AgBa2Si, slab model of the (11-20) surface, thickness: approx. 9 Å, indexing: ordered cell by HSE06 (remark: doubtful: a missing or small moment may come from starting with too little spin, or none) => theoretical bandgap 0.0 eV
AlNa2ScTe4 (space group P2/m) by HSE06 => theoretical bandgap 0.5 eV
Hf2PtGa2 (space group C2/m) by PBEsol => theoretical bandgap 0.0 eV
(110) AlIrMn2 surface (space group F-43m), 4.1 Å thick by HSE06 => theoretical bandgap 0.0 eV
Cd2S3Zn (space group P63mc) by LDA => theoretical bandgap 1.0 eV
TeP2O6F2 (space group P-3), sheet, 1 layer by HSE06+D3 => theoretical bandgap 5.4 eV
(101) CoNi5 surface (space group P4/mmm), 9.5 Å thick by PBEsol => theoretical bandgap 0.0 eV
Ca4Mg (space group I4/m) by HISS => theoretical bandgap 0.0 eV
(100) CoCu2Ni3 surface (space group Pmn21), 7.4 Å thick by HSE03 => theoretical bandgap 0.0 eV
Br4Cl2PdTl2 (space group I4/mmm) by HSE12 => theoretical bandgap 1.8 eV
CdI6Sn2 (space group C2/m), atomically thin sheet, 1 ML by TASK => theoretical bandgap 2.9 eV
(100) Pt5Rh4 surface (space group I4/mmm), 8.2 Å thick by HSE06 => theoretical bandgap 0.0 eV
Ba3Ge4Pd2, slab model of the (110) surface, thickness t ≈ 8 Å (ordered-cell indices), Ni substitution at the outermost Pd sites by BEEF-vdW => theoretical bandgap 0.0 eV
Sc6Rh5Ge (space group Immm), (001) surface, 13.7 Å film by HSE06 => theoretical bandgap 0.0 eV
YCuSe2 (space group P3m1), (11-20) surface, 8.1 Å film by N12-SX => theoretical bandgap 2.5 eV
Mo3S2SeTe3 (space group Cm), atomically thin sheet, 1 ML by HISS => theoretical bandgap 1.8 eV
Y3IrAg2 (space group P-3m1) by r2SCAN => theoretical bandgap 0.0 eV
(010) Au9Ti surface (space group C2/m), 8.0 Å thick by HSE06 => theoretical bandgap 0.0 eV
HfCrP, (001) film, about 8 Å thick, with Zr for the outermost Hf by HSE06 => theoretical bandgap 0.0 eV
(110) CaRhZn surface (space group Pnma), 11.1 Å thick by LDA => theoretical bandgap 0.0 eV
AlIn2Se3 (space group P1), atomically thin sheet, 2-layer-thick film by rev-vdW-DF2 => theoretical bandgap 1.3 eV
(101) Cu2MoPt3 surface (space group P4/mmm), 10.7 Å thick by HSE06 => theoretical bandgap 0.0 eV
(110) Al2Ge4Sr3 surface (space group C2/m), 7.9 Å thick by HSE12 => theoretical bandgap 0.3 eV
Mn3Rh (space group Pm-3m) by HISS => theoretical bandgap 0.0 eV